We ran DFT-LDA on NbTaP₂ in Imm2, orthorhombic (remark: doubtful: it includes the strain energy of another functional's geometry) and found that its ΔE_f is -1.1 eV/atom. We ran DFT-LDA on In₂NP in P3m1, trigonal and found that its ΔE_f is 0.0 eV/atom. We ran DFT (PBEsol) on Fe₂LaGe₂ in I4/mmm, tetragonal and found that its ΔE_f is -0.5 eV/atom. We ran SevenNet-0 (machine-learned potential) on MoTi in Pm-3m, cubic and found that its ΔE_f is -0.4 eV/atom. We ran DFT (PBE) on CdCo3O4 in Pm-3m (remark: not the ground state; doubtful: it includes the strain energy of another functional's geometry) and found that its ΔE_f is -0.5 eV/atom. When HfWO5 in I4mm is calculated with vdW-DF, the ΔE_f is -2.8 eV/atom. As measured, Si2N2O (Cmc21) has a formation enthalpy of -925 kJ/mol (sinoite, 298.15 K). When sinoite (Si₂N₂O) is calculated with DFT (PBEsol) (remark: doubtful: it includes the strain energy of another functional's geometry), the ΔE_f is -1.7 eV/atom. When Ta₂WV₂C₅ in R-3m, rhombohedral is calculated with DFT (PBEsol), the ΔE_f is -0.4 eV/atom. When Al₄In₃P₃As₄ in R3m, rhombohedral is calculated with DFT-LDA (remark: doubtful: it includes the strain energy of another functional's geometry), the ΔE_f is -0.4 eV/atom. In experiments on GaP (cubic, F-43m), the formation enthalpy is -102.5 kJ/mol (298 K). When wurtzite GaP in P63mc is calculated with DFT-LDA (remark: doubtful: it includes the strain energy of another functional's geometry), the ΔE_f is -0.4 eV/atom. We ran RPBE on Pt₂RbKO₃ in R-3m, rhombohedral (remark: doubtful: it includes the strain energy of another functional's geometry) and found that its ΔE_f is -0.3 eV/atom. We ran DFT (PBEsol) on SnMnCu₂Te₄ in I-42m, tetragonal and found that its ΔE_f is -0.1 eV/atom.